Task: estimate the r2SCAN+rVV10 result for the band of the bend of SiH bonded to three Si (mixed with the rock of BH2 bonded to Si; 7 modes per cell) at the reacting site after the step BH3(g) → BH2* + H* (at two bonded surface atoms (bare Si and bare Si)) on H/Si(110) (H-capped everywhere but the reacting site) (1.3 nm² cell) (remark: not checked against measurements; this method's intensities are noisy on Si and Ge, and weak ones by twofold or more; the product may have lower forms).
Answer: IR intensity per cell with the field normal to the surface 3.3 km/mol

Q: What does r²SCAN give for a free-standing 1.2 nm thick (110) film of TiN (space group Fm-3m) (8 atomic layers, 300 K, current along [001]) (remark: not checked against measurements)?
A: The ballistic electrical conductance per unit transverse length is 15.4 G₀/nm, the Sharvin conductance per unit area is 0.998 ×10¹⁵ S/m², the (G_bal/A)/(G_bal/A)_bulk is 0.887 and the conductivity relative to bulk at the same constant relaxation time is 0.653.

Q: What does LAK on r2SCAN geometries give for an O atom (bonded to 3 Ga; 3.75 Å from the defect) at an O vacancy (charge +2; the missing O was bonded to 3 Ga; nearest metals Ga at 1.9 Å, Ga at 2.1 Å, Ga at 2.3 Å, Ga at 3.0 Å and Ga at 3.1 Å) in amorphous Ga₂O₃ (a-Ga₂O₃) (remark: such values missed their lab check; a learned potential made the glass; includes a lasting rearrangement of the glass)?
A: The C_Q(¹⁷O) is 4.92 MHz.

Q: What does HSE06 ΔSCF on r2SCAN+rVV10 geometries give for a Cl atom (bonded to Zr of the surface; accepting an H bond from O) of reacted SiHCl3 (split into Cl2HSi (on O and Zr) and Cl (on Zr)) on hydroxylated m-ZrO₂(1̄11) at a bridging OH coverage of 4.5 nm⁻² (coverage 0.75 per nm²) (remark: its lab check passed, but had no case like this; other products may be lower)?
A: The binding energy Eb of the chlorine 2p3/2 level with respect to the vacuum level of the surface without adsorbates (calibrated to one measured line) is 203.10 eV.

Task: estimate the CCSD(T)//ωB97X-D3(BJ) result for the unimolecular decomposition of ZrHCl₂(g) to ZrHCl(g) and Cl(g) (remark: not checked against measurements).
Answer: BDE at 0 K 5.39 eV

Task: estimate the DD-RSH-CAM result for a W dopant on an Al site in cubic AlSb (remark: spin-orbit coupling matters here, and is left out; less sure for a partly filled d or f shell).
Answer: charge-state transition level (+/0) referenced to the VBM 0.76 eV, charge-state transition level (+/0) under the CBM 1.03 eV, charge-state transition level (0/-) referenced to the VBM 1.17 eV and charge-state transition level (0/-) under the CBM 0.62 eV

Q: What does RPBE give for regular network Al-O bond near the interface of a-InGaZnO₄ with an a-Al₂O₃ overlayer (0.3 Å into the amorphous InGaZnO4 from interface 1, total charge 0, reaction: among the atoms of Al-O + HF, a step that breaks In-O, In-O, In-O, In-O, In-O, O-Al and O-H and forms In-F, In-O, In-O, In-O, In-O, O-Al and O-H) (remark: one path at one site in one model; a more direct path may be much lower; may include a change elsewhere in the stack; not checked against measurements)?
A: The ETS relative to neutral site + HF(g) is 1.70 eV.

Task: estimate the PBE0-D3(BJ) result for the gas-phase reaction Sb(OEt)3 + H2O → Sb(OH)(OEt)2 + EtOH.
Answer: magnitude of the imaginary frequency at the transition state 373 1/cm, r‡(O···H), breaking 1.361 Å, r‡(Sb···O), breaking 2.187 Å, RTS(O-H) for bond formation 1.084 Å and RTS(Sb-O) for bond formation 2.284 Å